With r2SCAN+rVV10 with HSE06 band edges, we obtain for stannite Cu2CdGeTe4(001) with a hexagonal TiB2(10-12) overlayer (remark: this method failed a lab check: a barrier's change between two metals on one substrate) an electron barrier of 0.331 eV and a hole barrier of 0.195 eV.
Calculations on zinc-blende AlSb(110) with a monoclinic TaSe3(10-1) overlayer with r2SCAN+rVV10 with HSE06 band edges (remark: this method failed a lab check: a barrier's change between two metals on one substrate) yield an electron barrier of 0.846 eV and a hole barrier of 0.708 eV.